DFT results

Task: estimate the DD-PBE0 on HSE06 geometries result for the Hf vacancy next to a Si-on-Hf antisite in hafnium silicate in I41/amd, tetragonal (charge 0, spin 1, about C1 symmetry, nucleus: Si with 4 O at 1.60 to 1.70 Å, 4.42 Å from the atom with the most spin) (remark: the isotropic part lacks core polarization).
Answer: ²⁹Si isotropic hf coupling (Axx + Ayy + Azz)/3 16.3 MHz and anisotropic HF interaction constant b for ²⁹Si (defined by A∥ = a + 2b) -0.54 MHz

Task: estimate the DD-PBE0 on HSE06 geometries result for C on Si's site next to Si on C's site in 4H-SiC in P63mc (4H polytype, charge +1, spin 1/2, on the hexagonal site of C and the quasi-cubic site of Si, about Cs symmetry, nucleus: Si with 3 C at 1.85 to 1.87 Å and 1 Si at 2.26 Å, 2.26 Å from the atom with the most spin, mean of 2 alike) (remark: the isotropic part lacks core polarization).
Answer: ²⁹Si isotropic hf coupling (Axx + Ayy + Azz)/3 -6.80 MHz and anisotropic HF interaction constant b for ²⁹Si (defined by A∥ = a + 2b) -15.9 MHz

Task: estimate the DD-PBE0 on HSE06 geometries result for a Te substitutional next to a S substitutional in diamond cubic silicon in Fd-3m, cubic (charge +1, spin 1/2, about Cs symmetry, nucleus: Si with 4 Si at 2.35 to 2.36 Å, 3.87 Å from the atom with the most spin) (remark: probably depends on the cell's size; sensitive to the k-mesh; the isotropic part lacks core polarization).
Answer: ²⁹Si isotropic hf coupling (Axx + Ayy + Azz)/3 -16.6 MHz and anisotropic HF interaction constant b for ²⁹Si (defined by A∥ = a + 2b) -0.58 MHz

Q: What does HSE06 give for Zr substituting for Si next to P substituting for Si in alpha-quartz silica in P3221, trigonal (charge 0, spin 1/2, about C1 symmetry, nucleus: Si with 4 O at 1.61 to 1.63 Å, 3.02 Å from the atom with the most spin) (remark: this charge is never the stable one; the isotropic part lacks core polarization)?
A: The ²⁹Si isotropic hf coupling (Axx + Ayy + Azz)/3 is -29.3 MHz and the anisotropic HF interaction constant b for ²⁹Si (defined by A∥ = a + 2b) is -2.89 MHz.